Relaxed structures from a DFT study of these cases:
- tetrakis(dimethylamido)hafnium adsorbed on a full inhibitor layer of pentanenitrile (bound by BuCN → C5H8N* + ½ H2; 2.5 per nm²) on bare Ru(0001)
- the reaction Hf(NMe2)4 → C8H23HfN4* + H* (by C-H scission; Hf(NMe2)4 = tetrakis(dimethylamido)hafnium) at a full inhibitor layer of pentanenitrile (bound by BuCN → C5H8N* + ½ H2; 2.5 per nm²) on bare Ru(0001)
- the reaction Hf(NMe2)4 → Hf(NMe2)3* + NMe2* (Hf(NMe2)4 = tetrakis(dimethylamido)hafnium) at a full inhibitor layer of pentanenitrile (bound by BuCN → C5H8N* + ½ H2; 2.5 per nm²) on bare Ru(0001)
- the reaction [C5H8N]* + Hf(NMe2)4 → NMe2* + [C5H8N]Hf(NMe2)3* (Hf(NMe2)4 = tetrakis(dimethylamido)hafnium) at a full inhibitor layer of pentanenitrile (bound by BuCN → C5H8N* + ½ H2; 2.5 per nm²) on bare Ru(0001)
- tetrakis(dimethylamido)hafnium adsorbed on a full inhibitor layer of pentanenitrile (bound by BuCN → C5H8N* + ½ H2; 2.5 per nm²), less one molecule per cell, on bare Ru(0001)
- the reaction Hf(NMe2)4 → C8H23HfN4* + H* (by C-H scission; Hf(NMe2)4 = tetrakis(dimethylamido)hafnium) at a full inhibitor layer of pentanenitrile (bound by BuCN → C5H8N* + ½ H2; 2.5 per nm²), less one molecule per cell, on bare Ru(0001)

They can include metastable forms and reference structures, such as a clean host or a free molecule. Learned potentials proposed many of the starting structures, and made any amorphous part.

A slab (C23H48HfN7Ru100), relaxed in r2SCAN+rVV10 with the first 50 atoms held:
179
Lattice="13.485 0 0 -6.7425 11.6784 0 0 0 27.5" pbc="T T F"
Ru 0 1.557 6
Ru 2.697 1.557 6
Ru 5.394 1.557 6
Ru 8.091 1.557 6
Ru 10.788 1.557 6
Ru -1.349 3.893 6
Ru 1.348 3.893 6
Ru 4.045 3.893 6
Ru 6.742 3.893 6
Ru 9.439 3.893 6
Ru -2.697 6.229 6
Ru 0 6.229 6
Ru 2.697 6.229 6
Ru 5.394 6.229 6
Ru 8.091 6.229 6
Ru -4.046 8.564 6
Ru -1.349 8.564 6
Ru 1.348 8.564 6
Ru 4.045 8.564 6
Ru 6.742 8.564 6
Ru -5.394 10.9 6
Ru -2.697 10.9 6
Ru 0 10.9 6
Ru 2.697 10.9 6
Ru 5.394 10.9 6
Ru 1.348 0.779 8.126
Ru 4.045 0.779 8.126
Ru 6.742 0.779 8.126
Ru 9.439 0.779 8.126
Ru 12.136 0.779 8.126
Ru 0 3.114 8.126
Ru 2.697 3.114 8.126
Ru 5.394 3.114 8.126
Ru 8.091 3.114 8.126
Ru 10.788 3.114 8.126
Ru -1.349 5.45 8.126
Ru 1.348 5.45 8.126
Ru 4.045 5.45 8.126
Ru 6.742 5.45 8.126
Ru 9.439 5.45 8.126
Ru -2.697 7.786 8.126
Ru 0 7.786 8.126
Ru 2.697 7.786 8.126
Ru 5.394 7.786 8.126
Ru 8.091 7.786 8.126
Ru -4.046 10.121 8.126
Ru -1.349 10.121 8.126
Ru 1.348 10.121 8.126
Ru 4.045 10.121 8.126
Ru 6.742 10.121 8.126
Ru 10.792 1.549 10.231
Ru -0.004 1.553 10.229
Ru 5.394 1.554 10.225
Ru 4.042 3.879 10.203
Ru 6.73 3.895 10.224
Ru 9.43 3.892 10.246
Ru 0.001 6.228 10.228
Ru 2.734 6.23 10.21
Ru 8.083 6.231 10.222
Ru 6.757 8.583 10.221
Ru -5.403 10.906 10.24
Ru 5.407 10.899 10.249
Ru 8.086 1.55 10.251
Ru 2.691 1.57 10.255
Ru -1.352 3.892 10.257
Ru 1.381 3.893 10.25
Ru -2.706 6.223 10.253
Ru 5.399 6.223 10.261
Ru 1.332 8.549 10.268
Ru -4.045 8.577 10.253
Ru -1.341 8.565 10.284
Ru 4.053 8.575 10.254
Ru -2.691 10.892 10.258
Ru -0.012 10.895 10.255
Ru 2.696 10.897 10.29
Ru 1.333 0.786 12.282
Ru 4.073 0.776 12.296
Ru 6.739 0.768 12.347
Ru 12.135 0.804 12.278
Ru 5.372 3.141 12.275
Ru 8.074 3.105 12.322
Ru 10.814 3.094 12.275
Ru -0.011 3.16 12.338
Ru -1.428 5.38 12.345
Ru 1.414 5.417 12.307
Ru 4.085 5.423 12.345
Ru 6.74 5.409 12.321
Ru -2.731 7.794 12.303
Ru 5.377 7.781 12.31
Ru 8.084 7.785 12.318
Ru -4.088 10.108 12.299
Ru 1.345 10.068 12.305
Ru 4.071 10.184 12.323
Ru 9.417 0.796 12.386
Ru 2.705 3.028 12.365
Ru 9.45 5.434 12.384
Ru 0.011 7.743 12.352
Ru 2.743 7.793 12.363
Ru 6.718 10.083 12.391
Ru -1.279 10.101 12.485
H -2.746 9.379 13.313
N -0.048 6.045 13.667
C 0.229 4.743 13.901
N 3.417 6.513 13.931
C 7.96 0.982 14.003
N 8.565 2.171 14.04
C 4.208 7.568 13.991
C 8.052 6.208 14.061
H 3.597 0.61 14.349
H 1.42 9.858 14.255
H 1.417 1.747 14.416
C 2.318 2.402 14.394
H 7.086 5.732 14.375
H -3.017 7.226 14.45
H 8.015 7.263 14.423
H 4.23 10.352 14.385
N 9.221 5.507 14.507
C 6.405 9.87 14.55
C -0.783 10.248 14.624
H 11.314 2.384 14.812
H 6.894 8.927 14.821
H -1.24 11.22 14.837
C 3.474 1.561 14.927
H 4.429 2.086 14.93
H 5.597 4.346 14.914
H -0.034 0.291 15.04
C 4.954 9.774 15.03
C 0.698 10.368 14.972
H -5.286 11.018 15.006
H 2.729 4.4 15.148
C -3.281 6.392 15.13
C 7.917 0.107 15.228
C 4.401 8.373 15.244
C 2.011 3.592 15.317
C 0.591 4.175 15.252
H -2.363 5.845 15.346
H -1.084 8.197 15.299
C -6.346 10.991 15.276
H 10.97 0.782 15.444
H -2.531 9.212 15.418
H -0.129 3.394 15.511
C -1.445 9.207 15.519
H 8.917 0.108 15.677
C 11.169 1.824 15.747
Hf 8.746 3.698 15.783
H 3.436 8.418 15.764
H 5.085 7.814 15.899
H 0.909 9.76 15.864
H 7.245 0.582 15.957
H 3.283 1.197 15.951
C 5.634 4.174 15.996
H 0.496 4.972 15.998
H 4.859 10.316 15.983
H -3.674 6.83 16.051
H 12.131 1.826 16.283
H 4.724 3.626 16.261
H 2.154 3.257 16.357
N 6.814 3.425 16.383
H 7.072 10.858 16.368
H 5.555 5.155 16.497
N 10.126 2.396 16.557
H -1.207 9.417 16.572
N 9.132 4.9 17.452
H 5.736 2.088 17.609
H 7.193 5.711 17.554
C 6.603 2.763 17.659
H -2.327 4.405 17.688
H 9.869 0.809 17.944
C 10.159 1.872 17.904
H 7.469 2.159 17.938
H 8.485 6.882 17.866
C 8.176 5.831 18.01
H -2.696 6.113 17.993
C 10.411 5.082 18.104
H 11.17 1.943 18.334
H 6.42 3.48 18.474
H 9.486 2.435 18.552
H 8.061 5.694 19.098
H 10.34 4.894 19.188
